Calculated properties

r2SCAN+D3 gives filled skutterudite CeOs₄P₁₂ a calculated least direct gap of 0.30 eV. In the lab, it shows an optical gap of 0.3 eV (filled skutterudite, optical).